PdS4Zr2 (I41/amd), neutral vacant S site (VS), 28-atom cell
functional: PBEsol
mean outward shift of the defect site's first shell of neighbours: 0.733 Å